Computed values

Task: estimate the r2SCAN+rVV10 result for Ti(OiPr)4 adsorbed on Si0.5Ge0.5(100), with OH on each dimer's Si and H on its Ge, on alternate sides of the row (undissociated, 0.41 molecules/nm²) (remark: one random arrangement of the alloy).
Answer: deformation energy of the surface 0.16 eV, molecular deformation energy on adsorption 0.11 eV, interaction energy of the deformed adsorbate and surface -1.57 eV and ΔE_c,nl on adsorption (nonlocal dispersion term) -0.61 eV

Q: What does harmonic transition-state theory on RPBE//rev-vdW-DF2 give for the reaction OH* → H* + O* on Ru/Si-terminated CsCl-type RuSi(110) precovered with 13.4 O per nm² (lateral cell area: 0.97 nm²) (remark: the surface itself rearranges; the layer rearranges into a lower form than its reference; the layer has a lower arrangement that the search missed; the barrier may be too high, as the path starts above the reactants' lowest state; counts from the reactant's rearranged layer; the top may be too high, as its layer is in a higher form than the reactant's; may include a further rebuilding of the surface)?
A: The log10(k_f/s⁻¹) at 200 °C is -7.2, the log10(k_f/s⁻¹) at 300 °C is -3.8 and the log10(k_f/s⁻¹) at 400 °C is -1.4.

Task: estimate the rev-vdW-DF2 on r2SCAN+rVV10 geometries result for the reaction Al-O + HF → Al-F + H-O of one molecule with one Al-O bond in a-MgAl2O4 (lowest-lying among such bonds considered) (remark: the same calculation in r2SCAN+rVV10 missed its lab check on reaction energies; a learned potential made the glass; the search is unsure in glasses with a metal; the attacked bond doesn't fully break; includes a lasting rearrangement of the glass).
Answer: energy of reaction from the separated gas molecule and glass, negative when energetically favored -1.87 eV

Task: estimate the HSE06-D3(BJ) on r2SCAN+rVV10 geometries result for a SnS2 monolayer on a polar CuBiP2S6 monolayer (√3×√3 overlayer rotated by 30° on a 1×1 polar layer strained to match it, the polar layer's out-of-plane polarization pointing into SnS2, which sits on the side holding the Cu) (remark: not checked against measurements).
Answer: electrostatic potential difference (top vacuum minus bottom vacuum) 0.325 V